First-principles data

* O vacancy near the amorphous SiO2/amorphous InGaZnO4 interface, 1.6 Å from interface 1 on the amorphous SiO2 side: HISS (remark: one site in one model; one charge is only metastable; the same calculation in HSE06 missed its lab check) defect level (+2/0) above E_V of a-InGaZnO4 3.79 eV
* single oxygen vacancy flanked by 2 N that substitute for 2 O, near the interface of amorphous Al2O3 on amorphous InGaZnO4, 6.4 Å from interface 1 on the amorphous InGaZnO4 side: TASK (remark: one site in one model; includes a wider rearrangement of the stack; an unsure charge correction; the same calculation in HSE06 missed its lab check) defect level (+4/+3) above E_V of a-InGaZnO4 1.21 eV